Simulation summary

With r2SCAN, we obtain for Sr2MnGa3O8 (P2_1, monoclinic) a net magnetization of 0.3 μB/atom.
With PBE, we obtain for MnSe (R-3m) a max. atomic spin moment m_s of 4.056 μB.
Calculations on TaNb3N4 (R-3m, rhombohedral) with LDA yield an average volume per atom of 10 Å³ per atom.
Calculations on WGeSi (Amm2, orthorhombic) (+2% uniaxial strain along [010]) with r2SCAN yield an E_strain of 6.891 meV/atom and a uniaxial stress (+ tensile, − compressive) of 7.883 GPa.
With PBE, we obtain for CdPbS2 (P4/mmm, tetragonal) (at 2 GPa) an average volume per atom of 23 Å³ per atom.
Calculations on Hf3S4Se2 (P-3m1) (+1.5% biaxial strain in the (0001) plane, other dimensions held) with HSE06@PBE yield a calculated bandgap energy of 1.6 eV.
Calculations on GaAlN2 (P3m1) (+3% uniaxial strain along [0001]) with CHGNet 0.3.0 (machine-learned potential) yield an E_strain of 7.280 meV/atom and a uniaxial stress (+ tensile, − compressive) of 7.185 GPa.
Calculations on In4As3P (P-43m, cubic) with GFN1-xTB (tight binding) yield a lowest ω_opt(Γ) (< 0 if imaginary) of 17.87 cm^-1.
Calculations on Si2GeSn (R3m) (-3.6% biaxial strain in the (0001) plane) with PBEsol yield a (0001) out-of-plane strain of 2.177 %.
With PBEsol, we obtain for a sheet of Al2SeS an ionization energy of 6.0 eV.
Calculations on GaAl2AsSb2 (Imm2) with PET-OMat-S (machine-learned potential) yield a lowest ω_opt(Γ) (< 0 if imaginary) of 64.32 cm^-1.
With rSCAN, we obtain for HfNbN2 (P-1) a N(E) within ~0.4 eV of E_F of 0.230 states/eV per atom.
With r2SCAN, we obtain for gallium arsenide (GaAs) a length of lattice vector a of 5.668 angstrom, a crystallographic density D_x of 5.277 g/cm³, an average nearest-neighbor distance ⟨d_NN⟩ of 2.454 angstrom and a minimum nearest-neighbour distance for Ga of 2.454 angstrom. Measurements on GaAs (F-43m) find a = 5.65 Å (zincblende, 298 K) and a density of 5.3165 g/cm³ (300 K).
Calculations on Cd3Be3S5Se (Cm) with PBEsol yield a crystallographic density D_x of 4.249 g/cm³, an average nearest-neighbor distance ⟨d_NN⟩ of 2.213 angstrom, a length of lattice vector a of 19.00 angstrom, a cell length b of 3.764 angstrom, a c lattice constant of 6.643 angstrom and a ∠(a, c) of the conventional cell of 96.69 °.
Calculations on SnPbZr2O6 (P4/mmm) with GW (G0W0 from PBE) yield a calculated bandgap energy of 2.4 eV.
Calculations on TaSiC2 (P6_3mc, hexagonal) with PBEsol yield a N(E) within ~0.4 eV of E_F of 0.352 states/eV per atom.